trigonal InTi3S6 [P-3m1, #164], substitutional oxygen on the sulfur site (OS) (site 1 of 3), site fraction 1/24
functional: r²SCAN+rVV10
average DOS within approximately ±0.4 eV of the Fermi level: 0.367 states/eV per atom

tetragonal MnCr5Si2 [P-4m2, #115]
functional: r²SCAN
average DOS within approximately ±0.4 eV of the Fermi level: 0.718 states/eV per atom

fct PtCo, substitutional lithium on the platinum site (LiPt), site fraction 1/16
functional: r²SCAN
average DOS within approximately ±0.4 eV of the Fermi level: 0.805 states/eV per atom
spin polarisation in the vicinity of the Fermi level: -64.94 %
total spin magnetic moment of the cell: 39.13 Bohr magnetons
maximum spin magnetic moment on a single atom: 2.205 Bohr magnetons

triclinic Y6P3TeSe2 [P-1, #2], substitutional arsenic on the phosphorus site (AsP) (site 2 of 2), site fraction 1/9
functional: r²SCAN+SOC
average DOS within approximately ±0.4 eV of the Fermi level: 0.320 states/eV per atom